Simulation summary

PET-OMAD-S (machine-learned potential) run on CuInSn [P4/nmm] finished: energy relative to the P42/mmc order = 2.309 meV/atom